* cation-deficient wurtzite AlN with 2.08% of cation sites vacant to compensate Hf on 6.25% of cation sites, (0001) film, in-plane biaxial strain +3%, a single quasi-random Al₄₄Hf₃N₄₈ configuration, best (lowest) unconstrained path found for reversing P in 48 f.u.: HSE06 on r2SCAN+rVV10 geometries theoretical bandgap (at the transition state) 3.7 eV
* SrHfO₃ (perovskite, 8 f.u. cell, 1 Cd in place of Sr), space group P4̄m2, zero stress: HSE06 on r2SCAN+rVV10 geometries (remark: not checked against measurements) theoretical bandgap 5.7 eV